First-principles data

[r2SCAN+rVV10] ZrO₂ (polar orthorhombic Pca2₁) doped with Ba on 6.25% of the cation sublattice and charge-balanced by vacancies on 3.12% of O sites, (111) film, +2% biaxial strain, Zr₃₀Ba₂O₆₂ SQS cell, single domain, axis 1 = long axis, axis 3 ∥ P (fluorite reference) (remark: not checked against measurements; the polar phase is strongly distorted): elastic modulus C11 = 254 GPa, elastic modulus C22 = 310 GPa, elastic modulus C33 = 332 GPa, elastic modulus C23 = 89 GPa, elastic modulus C13 = 71 GPa, elastic modulus C12 = 79 GPa
[r2SCAN+rVV10] hexagonal wurtzite AlN having Mg on 6.25% of its cation sites and compensating vacancies on 2.08% of its N sites, stress-free, Al₄₅Mg₃N₄₇ SQS supercell, one configuration, monodomain (remark: not checked against measurements): elastic modulus C11 = 371 GPa, elastic modulus C12 = 134 GPa, elastic modulus C13 = 105 GPa, elastic modulus C33 = 337 GPa, elastic modulus C44 = 111 GPa
[r2SCAN+rVV10] ZrO₂ (polar orthorhombic Pca2₁) doped with Y on 6.25% of the cation sublattice and charge-balanced by vacancies on 1.56% of O sites, (111) film, -1% biaxial strain, Zr₃₀Y₂O₆₃ SQS cell, single domain, axis 1 = long axis, axis 3 ∥ P (fluorite reference) (remark: not checked against measurements): elastic modulus C11 = 380 GPa, elastic modulus C22 = 381 GPa, elastic modulus C33 = 373 GPa, elastic modulus C23 = 130 GPa, elastic modulus C13 = 125 GPa, elastic modulus C12 = 160 GPa
[HSE06] HfO₂ (polar orthorhombic Pca2₁) doped with Pb on 9.38% of the cation sublattice and charge-balanced by vacancies on 4.69% of O sites, σ = 0, Hf₂₉Pb₃O₆₁ SQS (one configuration), monodomain, direction 1 = longest axis, direction 3 = +P defined from the fluorite structure (remark: not checked against measurements): elastic modulus C11 = 268 GPa, elastic modulus C22 = 312 GPa, elastic modulus C33 = 324 GPa, elastic modulus C23 = 94 GPa, elastic modulus C13 = 67 GPa, elastic modulus C12 = 92 GPa
[r2SCAN+rVV10] ZrO₂ (polar orthorhombic Pca2₁) doped with Mg on 3.12% of the cation sublattice and charge-balanced by vacancies on 1.56% of O sites, (001) film, -3% biaxial strain, Zr₃₁MgO₆₃ SQS cell, single domain, axis 1 = long axis, axis 3 ∥ P (fluorite reference) (remark: not checked against measurements): elastic modulus C11 = 446 GPa, elastic modulus C22 = 376 GPa, elastic modulus C33 = 416 GPa, elastic modulus C23 = 161 GPa, elastic modulus C13 = 143 GPa, elastic modulus C12 = 217 GPa
[r²SCAN] wurtzite-type GaN with magnesium substituted on 12.5% and silicon on 12.5% of the cation sites, stress-free, Ga₃₆Mg₆Si₆N₄₈ SQS supercell, one configuration, monodomain (remark: not checked against measurements): elastic modulus C11 = 343 GPa, elastic modulus C12 = 126 GPa, elastic modulus C13 = 95 GPa, elastic modulus C33 = 365 GPa, elastic modulus C44 = 95 GPa
[PBEsol] wurtzite-structure GaN with 25% of its cation sites occupied by Sc, stress-free, Ga₃₆Sc₁₂N₄₈ SQS supercell, one configuration, monodomain (remark: not checked against measurements): elastic modulus C11 = 286 GPa, elastic modulus C12 = 136 GPa, elastic modulus C13 = 116 GPa, elastic modulus C33 = 256 GPa, elastic modulus C44 = 76 GPa
[r²SCAN] wurtzite-type GaN with magnesium substituted on 4.17% and titanium on 4.17% of the cation sites, stress-free, Ga₄₄Mg₂Ti₂N₄₈ SQS supercell, one configuration, monodomain (remark: not checked against measurements): elastic modulus C11 = 345 GPa, elastic modulus C12 = 132 GPa, elastic modulus C13 = 99 GPa, elastic modulus C33 = 371 GPa, elastic modulus C44 = 93 GPa
[r2SCAN+rVV10] wurtzite-structure Al₀.₇₅Sc₀.₂₅N with 16.7% of its cation sites occupied by Ga, (0001) thin film under -3% biaxial strain, one quasirandom Al₂₈Sc₁₂Ga₈N₄₈ supercell, monodomain state (remark: not checked against measurements): elastic modulus C11 = 358 GPa, elastic modulus C12 = 175 GPa, elastic modulus C13 = 135 GPa, elastic modulus C33 = 338 GPa, elastic modulus C44 = 80 GPa
[LDA] polar orthorhombic Hf₀.₅Zr₀.₅O₂ (space group Pca2₁), (001) film, +2% biaxial strain, Hf₁₆Zr₁₆O₆₄ SQS cell, single domain, axis 1 = long axis, axis 3 ∥ P (fluorite reference) (remark: not checked against measurements): elastic modulus C11 = 325 GPa, elastic modulus C22 = 384 GPa, elastic modulus C33 = 352 GPa, elastic modulus C23 = 117 GPa, elastic modulus C13 = 98 GPa, elastic modulus C12 = 111 GPa
[LDA] polar o-phase of HfO₂ (space group Pca2_1) doped with V at 12.5% of cation sites and charge-balanced by vacancies on 3.12% of cation sites, σ = 0, Hf₂₇V₄O₆₄ SQS (one configuration), monodomain, direction 1 = longest axis, direction 3 = +P defined from the fluorite structure (remark: not checked against measurements): elastic modulus C11 = 287 GPa, elastic modulus C22 = 348 GPa, elastic modulus C33 = 345 GPa, elastic modulus C23 = 122 GPa, elastic modulus C13 = 87 GPa, elastic modulus C12 = 119 GPa
[PBEsol] HfO₂ (polar orthorhombic Pca2₁) doped with Co on 3.12% of the cation sublattice and charge-balanced by vacancies on 1.56% of O sites, σ = 0, Hf₃₁CoO₆₃ SQS (one configuration), monodomain, direction 1 = longest axis, direction 3 = +P defined from the fluorite structure (remark: not checked against measurements): elastic modulus C11 = 367 GPa, elastic modulus C22 = 379 GPa, elastic modulus C33 = 380 GPa, elastic modulus C23 = 125 GPa, elastic modulus C13 = 113 GPa, elastic modulus C12 = 141 GPa
[HSE06] wurtzite-structure Al₀.₇₅Sc₀.₂₅N with 4.17% of its cation sites occupied by B, stress-free, Al₃₄Sc₁₂B₂N₄₈ SQS supercell, one configuration, monodomain (remark: not checked against measurements): elastic modulus C11 = 336 GPa, elastic modulus C12 = 152 GPa, elastic modulus C13 = 133 GPa, elastic modulus C33 = 248 GPa, elastic modulus C44 = 110 GPa
[r2SCAN+rVV10] Hf₀.₅Zr₀.₅O₂ (polar orthorhombic Pca2₁) doped with Er on 6.25% of the cation sublattice and charge-balanced by vacancies on 1.56% of O sites, σ = 0, Hf₁₅Zr₁₅Er₂O₆₃ SQS (one configuration), monodomain, direction 1 = longest axis, direction 3 = +P defined from the fluorite structure (remark: not checked against measurements): elastic modulus C11 = 377 GPa, elastic modulus C22 = 387 GPa, elastic modulus C33 = 381 GPa, elastic modulus C23 = 128 GPa, elastic modulus C13 = 117 GPa, elastic modulus C12 = 151 GPa
[PBEsol] wurtzite-structure ZnO with 8.33% of its cation sites occupied by Ca, (0001) thin film under -3% biaxial strain, one quasirandom Zn₄₄Ca₄O₄₈ supercell, monodomain state (remark: not checked against measurements): elastic modulus C11 = 192 GPa, elastic modulus C12 = 127 GPa, elastic modulus C13 = 119 GPa, elastic modulus C33 = 248 GPa, elastic modulus C44 = 27 GPa
[PBEsol] wurtzite-type AlN with indium substituted on 4.17% and lanthanum on 4.17% of the cation sites, stress-free, Al₄₄In₂La₂N₄₈ SQS supercell, one configuration, monodomain (remark: not checked against measurements): elastic modulus C11 = 333 GPa, elastic modulus C12 = 133 GPa, elastic modulus C13 = 108 GPa, elastic modulus C33 = 328 GPa, elastic modulus C44 = 94 GPa